{"compound": "Sr2IrAuIn4 (010) surface", "space_group": "Amm2", "system": "9.0 Å thick layer", "method": "r2SCAN", "electron work function [eV]": 3.52}
{"compound": "IrRh2Pt", "space_group": "R-3m", "system": "(11-20) surface, 4.1 Å film", "method": "vdW-DF-cx", "electron work function [eV]": 4.55}
{"compound": "Hf5CN4 (110) surface", "space_group": "C2/m", "system": "12.1 Å thick layer", "method": "PBEsol", "electron work function [eV]": 3.57}
{"compound": "Ge2Te2S (100) surface", "space_group": "Cmc2_1", "system": "7.7 Å thick layer", "method": "PBEsol", "electron work function [eV]": 5.07}